Calculations on a Zn atom (bonded to 4 O at 1.92 to 2.19 Å) in InGaZnO4 quenched into the amorphous state at 270 K ps⁻¹ (sample 3, generated by quenching, no defect introduced) with LAK on r2SCAN geometries (remark: such values missed their lab check; a learned potential made the glass) yield a ⁶⁷Zn quadrupole coupling C_Q (eQV_zz/h) of 29.3 MHz.

With LAK on r2SCAN geometries, we obtain for a Zn atom (bonded to 4 O; 3.20 Å from the defect) at interstitial H (charge +1; as a hydroxyl; nearest metals Zn at 2.5 Å, In at 2.6 Å, Zn at 2.6 Å, Zn at 2.6 Å and Zn at 2.6 Å) in indium zinc oxide (amorphous, 1 In per 3 Zn) (remark: such values missed their lab check; a learned potential made the glass; the sign means little, as η is near 1) a ⁶⁷Zn quadrupole coupling C_Q (eQV_zz/h) of 17.2 MHz.

With LAK on r2SCAN geometries, we obtain for a Zn atom (neighbours O at 1.90, 1.93 and 1.93 Å; H at 1.71 Å; nearest metal In at 2.95 Å; 1.71 Å from the defect) at an O vacancy holding one H (charge -1; as H on metal; the missing O was bonded to 2 In and 2 Zn; nearest metals Zn at 1.9 Å, In at 2.1 Å, In at 2.1 Å, Zn at 2.5 Å and In at 3.2 Å) in amorphous phase of In-Ga-Zn-O with 5:1:6 cation stoichiometry (remark: such values missed their lab check; a learned potential made the glass; it may ionize in a larger cell; metals trap two of the electrons, and in HSE06 such forms are almost never as stable as charge +1) a ⁶⁷Zn quadrupole coupling C_Q (eQV_zz/h) of 19.5 MHz and a η (EFG) of 0.71.

Calculations on a Zn atom (bonded to 4 O; 3.13 Å from the defect) at interstitial H (charge +1; as a hydroxyl; nearest metals Zn at 2.4 Å, Ga at 2.5 Å, Zn at 2.7 Å, Zn at 2.7 Å and Zn at 2.7 Å) in amorphous In-Ga-Zn oxide (In:Ga:Zn = 1:1:4) with LAK on r2SCAN geometries (remark: such values missed their lab check; a learned potential made the glass; includes a lasting rearrangement of the glass) yield a ⁶⁷Zn quadrupole coupling C_Q (eQV_zz/h) of 33.4 MHz.

With r2SCAN meta-GGA, we obtain for a Zn atom (bonded to 4 O; to 5 O without the defect; 3.29 Å from the defect) at an O vacancy holding two H (charge 0; as two H on metals; the missing O was bonded to 1 In, 2 Ga and 1 Zn; nearest metals Zn at 1.9 Å, Ga at 2.0 Å, In at 2.2 Å, Ga at 3.0 Å and Ga at 3.2 Å) in amorphous phase of In-Ga-Zn-O with 1:2:1 cation stoichiometry (remark: such values missed their lab check; a learned potential made the glass; includes a lasting rearrangement of the glass; the sign means little, as η is near 1) a ⁶⁷Zn quadrupole coupling C_Q (eQV_zz/h) of 20.3 MHz and a η (EFG) of 0.93.

With HSE06 on r2SCAN geometries, we obtain for a Zn atom (bonded to 4 O; 2.42 Å from the defect) at interstitial H (charge -1; as a hydroxyl; nearest metals Zn at 2.4 Å, Zn at 2.4 Å, Zn at 2.5 Å, In at 2.8 Å and In at 2.9 Å) in amorphous phase of In-Ga-Zn-O with 3:1:2 cation stoichiometry (remark: such values missed their lab check; a learned potential made the glass; metals trap two of the electrons, and in HSE06 such forms are almost never as stable as charge +1) a ⁶⁷Zn quadrupole coupling C_Q (eQV_zz/h) of 21.5 MHz.

With HSE06 on r2SCAN geometries, we obtain for a Zn atom (bonded to 4 O; 3.39 Å from the defect) at interstitial H (charge -1; as H on metal; nearest metals Ga at 1.6 Å, Ga at 2.2 Å, Ga at 3.0 Å, Zn at 3.1 Å and Zn at 3.3 Å) in gallium zinc oxide (amorphous, 1 Ga per 1 Zn) (remark: such values missed their lab check; a learned potential made the glass; usually not the lowest form at this charge) a ⁶⁷Zn quadrupole coupling C_Q (eQV_zz/h) of -23.1 MHz.

Calculations on a Zn atom (bonded to 4 O; 3.31 Å from the defect) at an O vacancy holding two H (charge 0; as two H on metals; the missing O was bonded to 1 In, 1 Ga and 2 Zn; nearest metals Ga at 1.8 Å, Zn at 1.8 Å, Zn at 2.5 Å, In at 2.9 Å and Zn at 3.5 Å) in amorphous phase of In-Ga-Zn-O with 1:3:6 cation stoichiometry with LAK on r2SCAN geometries (remark: such values missed their lab check; a learned potential made the glass; includes a lasting rearrangement of the glass) yield a ⁶⁷Zn quadrupole coupling C_Q (eQV_zz/h) of 18.7 MHz.

Calculations on a Zn atom (neighbours O at 1.91, 1.92 and 1.95 Å; H at 1.66 Å; nearest metal Zn at 2.81 Å; 1.66 Å from the defect) at an O vacancy holding two H (charge 0; as two H on metals; the missing O was bonded to 2 Ga and 1 Zn; nearest metals Ga at 1.8 Å, Zn at 2.0 Å, Zn at 2.5 Å, Zn at 2.6 Å and Zn at 3.5 Å) in gallium zinc oxide (amorphous, 1 Ga per 2 Zn) with HSE06 on r2SCAN geometries (remark: such values missed their lab check; a learned potential made the glass; includes a lasting rearrangement of the glass) yield a ⁶⁷Zn quadrupole coupling C_Q (eQV_zz/h) of 13.9 MHz and a η (EFG) of 0.38.

Calculations on a Zn atom (bonded to 4 O; 2.88 Å from the defect) at an O vacancy holding two H (charge 0; as two H on metals; the missing O was bonded to 1 In, 1 Ga and 2 Zn; nearest metals Zn at 2.0 Å, Zn at 2.0 Å, Ga at 2.5 Å, In at 2.8 Å and Zn at 3.1 Å) in amorphous phase of In-Ga-Zn-O with 2:1:2 cation stoichiometry with LAK on r2SCAN geometries (remark: such values missed their lab check; a learned potential made the glass; includes a lasting rearrangement of the glass) yield a ⁶⁷Zn quadrupole coupling C_Q (eQV_zz/h) of 8.5 MHz.

Calculations on a Zn atom (with a share of the trapped electrons; neighbours O at 2.00, 2.00 and 2.02 Å; nearest metal In at 2.85 Å; 1.43 Å from the defect) at an O vacancy (charge 0; the missing O was bonded to 2 In, 1 Ga and 1 Zn; nearest metals Zn at 1.4 Å, In at 2.3 Å, In at 2.4 Å, Ga at 2.4 Å and Zn at 3.5 Å) in amorphous In-Ga-Zn oxide (In:Ga:Zn = 2:1:1) with r2SCAN meta-GGA (remark: such values missed their lab check; a learned potential made the glass; it may ionize in a larger cell; the sign means little, as η is near 1) yield a ⁶⁷Zn quadrupole coupling C_Q (eQV_zz/h) of -16.3 MHz and a η (EFG) of 0.92.